amorphous Si3N4 with surface densities of 4.3 NH2 and 4.3 NH per nm², reaction N-H* + HfCpCl3 → N-HfCl3* + CpH (HfCpCl3 = trichloro(cyclopentadienyl)hafnium), 1.16 nm² supercell / r²SCAN+rVV10 (remark: one patch of a glass that a learned potential made; the slab has a lower form) / q_Bader of the reacting N atom at the transition state: -1.68 e / q_Bader of the reacting H atom at the transition state: 0.33 e / q_Bader of the reacting Hf atom at the transition state: 2.51 e